Computed values

Task: estimate the PBEsol on r²SCAN+rVV10 geometries result for a vacuum-separated HfO$_2$ (110) slab containing 6 cation planes and constructed from the tetragonal structure (space group P42/nmc) (indices based on a 3.6 × 3.6 × 5.2 Å unit cell, Cl substituted for 1 O per 26 Å² on each face, 2 Cl per O removed) (remark: not checked against measurements).
Answer: polymorph energy of the bulk from which the slab was cut, measured from the monoclinic (P21/c) bulk 134.8 meV per cation

Task: estimate the r²SCAN+rVV10 result for a Pca2_1 ZrO$_2$ (111) slab in vacuum (3 cation layers) (polar c axis, in-plane lattice parameters relaxed, as-cut surface areas, clean surfaces, faces labeled by the as-cut polarization) (remark: not checked against measurements).
Answer: polymorph energy of the bulk from which the slab was cut, measured from the monoclinic (P21/c) bulk 34.8 meV per cation

Q: What does PBEsol on r²SCAN+rVV10 geometries give for a vacuum-separated Hf$_{0.5}$Zr$_{0.5}$O$_2$ (110) slab containing 6 cation planes and constructed from the tetragonal structure (space group P42/nmc) (indexed on a 3.6 × 3.6 × 5.2 Å cell, Hf and Zr in alternate planes, 2×1 cell, bare, held to its symmetry) (remark: not checked against measurements)?
A: The polymorph energy of the bulk from which the slab was cut, measured from the monoclinic (P21/c) bulk is 106.6 meV per cation.